Simulation summary

DFT (LDA) run on monoclinic P21/c Hf0.5Zr0.5O2 with 3.12% cation-site Sr doping and 1.56% of O sites vacant for charge compensation, stress-free, one quasi-random Zr16Hf15SrO63 cell finished: mean static permittivity (at fixed strain) = 18.5, lowest principal static permittivity (at fixed strain) = 15.3, middle principal static permittivity (at fixed strain) = 19.4, highest principal static permittivity (at fixed strain) = 20.8
HSE06 ΔSCF on r²SCAN+rVV10 geometries run on hydroxyl-covered (0001) face of alpha-Al2O3 bearing 15.3 bridged OH groups per square nanometre, F atom (in F3Mo; bonded to Mo; accepting an H bond from O; one of 3 alike) of the adsorbed product of the step O-H* + (O)2MoF4* → (O)3MoF3* + HF (earlier: MoF6 binds at O-H and loses F as HF, then the grafted group loses F as HF to another O-H), coverage 0.73 per nm² (remark: not checked against measurements; the product may have lower forms) finished: core-level F 1s binding-energy shift (relative to F bonded to Mo in gaseous MoF6) = -5.01 eV